When AgAlCuNi (F$\bar{4}$3m) is calculated with DFT-LDA, the density of states within about 0.2 eV of the Fermi level is 0.436 states/eV per atom and the mean Fermi velocity is 7.933 10⁵ m/s.
When Fe$_2$Mn (P$\bar{3}$m1) (-3% isotropic strain within the (0001) plane) is calculated with DFT-LDA, the density of states within about 0.2 eV of the Fermi level is 1.519 states/eV per atom, the mean Fermi velocity is 3.170 10⁵ m/s, the energy relative to the unstrained cell is 46.02 meV/atom and the mean in-plane stress, positive in tension is -26.41 GPa.
We ran DFT (PBE) on MoNb (Cmmm) (+0.75% [010]/[100] shear strain) and found that its density of states within about 0.2 eV of the Fermi level is 0.638 states/eV per atom, its mean Fermi velocity is 7.515 10⁵ m/s, its energy relative to the unstrained cell is 0.142 meV/atom and its shear stress is 0.370 GPa.
When FeNi$_6$Pt (P4/mmm) is calculated with BLYP, the density of states within about 0.2 eV of the Fermi level is 1.183 states/eV per atom, the spin polarisation near the Fermi level is -63.53 % and the largest spin moment on one atom is 2.758 μB.